| Compound | Case | Functional | Remark | log10 of the rate constant of the forward reaction in s⁻¹ at 200 °C | log10 of the rate constant of the forward reaction in s⁻¹ at 300 °C | log10 of the rate constant of the forward reaction in s⁻¹ at 400 °C |
|---|---|---|---|---|---|---|
| the reaction Ir(CH2CHCH2)(CO)3* → Ir(CH2CCH2)(CO)3* + H* on Ir(211) precovered with 2.2 CH2CHCH2 per nm² | 1.82 nm² cell | harmonic transition-state theory on rev-vdW-DF2 | this method missed its lab check on clean surfaces' barriers; it may split as it lands; may be too fast, as any rise to the separated fragments isn't counted | 10.0 | 10.4 | 10.6 |
| dissociation of adsorbed CH3CH(CH3)OH into adsorbed CH3CH(CH2)OH and H on Cl-precovered Rh(111) (6.0 Cl atoms per nm²) | slab area 1.01 × 10⁻¹⁴ cm² per cell | harmonic transition-state theory on r2SCAN+rVV10//rev-vdW-DF2 | the same calculation in rev-vdW-DF2 missed its lab check on clean surfaces' barriers; the slab's lower magnetic state isn't used; may be too fast, as any rise to the separated fragments isn't counted | 4.2 | 5.5 | 6.4 |